Calculated properties

With rev-vdW-DF2, we obtain for HgB2C8N8 (P-3m1) a modulus of rigidity (Hill average) of 5.46 GPa, an isotropic Young's modulus in the Voigt–Reuss–Hill (VRH) scheme of 14.81 GPa, an elastic stiffness c11 of 28.24 GPa, an elastic stiffness c12 of 16.89 GPa and an elastic stiffness c13 of 8.86 GPa. With DFT (PBEsol), we obtain for Tl4MnSnF12 (R-3m) (P = 6 GPa) a volume change of -15.47 %. With DFT (PBEsol), we obtain for PbGe3S4 (Pmmm) a D_calc of 5.517 g/cc, a mean distance to the closest neighbouring atom of 2.691 Å, a unit-cell edge length a of 3.865 Å, a unit-cell parameter b of 5.518 Å, a length of lattice vector c of 7.810 Å and an average distance from the Pb site to its 6 nearest neighbors of 2.835 Å. Calculations on TiClI3 (P63mc) with HSE06+D3 (remark: doubtful: two programs disagree under rev-vdW-DF2) yield a unit-cell edge length a of 8.649 Å and a length of lattice vector c of 6.936 Å. With DFT (r2SCAN), we obtain for TiVO4 (I41md) (-1% uniaxial strain along [100]) a total magnetic moment per atom of 0.17 μ_B/atom. With r2SCAN+rVV10, we obtain for PbZrO3 (Pbam) (+3% biaxial strain parallel to (001)) an electron band mass of 0.39 mₑ. Calculations on AgHg2GaTe4 (I-42m) (-1.5% biaxial strain parallel to (001)) with PBEsol+D3(BJ) yield an average volume per atom of 31.2 Å³/atom. With PET-OMat-S (machine-learned potential), we obtain for Nb4Li3 (P6/mmm) a frequency of the lowest Γ-point optical mode (negative values denote imaginary frequencies) of 26.63 cm^-1. Calculations on WO2 (I41/amd) with RPA@r2SCAN (remark: doubtful: it includes the strain energy of another functional's geometry) yield a ΔH_f of -1.80 eV atom⁻¹. As measured, WO2 (P21/c) has a formation enthalpy of -1.936 eV/atom (298 K). With OFR2, we obtain for Fe3Co2Pt6Ni (Amm2) (P = 4.5 GPa) a total magnetic moment per atom of 1.29 μ_B/atom. With HSEsol+SOC, we obtain for Ca2PdAu3In2 (P3m1) a calculated band gap of 0.00 eV. With r2SCAN+rVV10, we obtain for Mo4SeTe7 (P3m1) a unit-cell edge length a of 3.516 Å, a length of lattice vector c of 28.16 Å, a D_calc of 7.468 g/cc and a mean distance to the closest neighbouring atom of 2.694 Å.